{"compound": "Ga2MgS4", "space_group": "R3m, No. 160", "method": "PBEsol", "electron effective mass [m_e]": 0.11}
{"compound": "Pt2Ge3", "space_group": "P6_3/mmc, No. 194", "system": "on the lattice of Pt2Si3", "method": "LDA", "density of states N(E) averaged over approximately E_F ± 0.2 eV [states/eV per atom]": 0.317}
{"compound": "ScOs2", "space_group": "Fd-3m", "method": "HISS", "mean atomic volume [A^3/atom]": 16.3}
{"compound": "Kr", "space_group": "Fm-3m", "system": "at 6 GPa", "method": "HSE06+D3", "mean atomic volume [A^3/atom]": 30.9}
{"compound": "Bi2CaGeO6", "space_group": "R3, No. 146", "system": "on the lattice of CaBi2NbO6", "method": "r²SCAN", "calculated energy band gap [eV]": 3.03}
{"compound": "Cu2SnO4", "space_group": "C2/m", "method": "PBEsol", "mean atomic volume [A^3/atom]": 11.8}
{"compound": "PtSn2S3Se3", "space_group": "P3m1, No. 156", "system": "+1% uniaxial strain along [1-100], other dimensions held", "method": "HSE06+D3", "mean nearest-neighbour distance [Å]": 2.549, "shortest Se–neighbor distance in the first coordination shell [Å]": 2.483, "distance from selenium to the furthest atom in its first coordination sphere [Å]": 2.676}
{"compound": "Sc2SbS", "space_group": "R-3m, No. 166", "method": "GAM", "mean atomic volume [A^3/atom]": 21.5}
{"compound": "ordered Si0.5Ge0.5S2", "space_group": "I-4, No. 82", "method": "PBEsol+D3", "calculated energy band gap [eV]": 2.36}
{"compound": "PtCdSr3O6", "space_group": "C2/c, No. 15", "system": "on the lattice of Sr3CuPtO6", "method": "HSE06", "calculated lowest direct bandgap [eV]": 4.218}
{"compound": "SnFeAgSe4", "space_group": "Imma, No. 74", "system": "+2% biaxial strain in the (001) plane, other dimensions held", "method": "HSEsol", "magnetic moment [μ_B/atom]": 0.14}
{"compound": "Co7Ta2", "space_group": "C2/m, No. 12", "system": "on the lattice of Hf2Co7", "method": "PBEsol", "density of states N(E) averaged over approximately E_F ± 0.2 eV [states/eV per atom]": 1.459, "spin polarisation in the vicinity of the Fermi level [%]": -54.80, "largest atomic spin magnetic moment [Bohr magnetons]": 1.112}
{"compound": "HgCdBeTe3", "space_group": "P3m1, No. 156", "method": "mTASK", "electron effective mass [m_e]": 0.12}
{"compound": "Ni2AuIO6", "space_group": "R3, No. 146", "method": "PBEsol", "remark": "doubtful: the cells may be in different spin or electronic states, so their differences needn't come from the stated change", "cell length c [Å]": 13.61}
{"compound": "Ni8Co2Rh", "space_group": "C2/m, No. 12", "system": "-0.8% biaxial strain in the (010) plane", "method": "PET-OMat-S (machine-learned potential)", "mean atomic volume [A^3/atom]": 11.1}
{"compound": "In3Cu3Pd2", "space_group": "P-62m, No. 189", "method": "r²SCAN", "calculated energy band gap [eV]": 0.00}